Computed values

HSE06 (partly with r²SCAN force constants) + T-matrix gives Sc on C's site in C [Fd-3m] (charge -1) (remark: not checked against measurements; from a small supercell, whose images affect the defect strongly) a resonant phonon-scattering frequency of 4.6 THz.
HSE06 (partly with r²SCAN force constants) + T-matrix gives Al_C in 3C-carborundum [F-43m] (charge +3, 2 unpaired electrons, Al relaxed off the site, like an interstitial beside a vacancy) (remark: not checked against measurements; the defect's scattering is probably a little low; a weak resonance can come from the cell's size; leaves out scattering by the defect's spin or reorientation; from a small supercell, whose images affect the defect strongly) a resonant phonon-scattering frequency of 4.9 THz.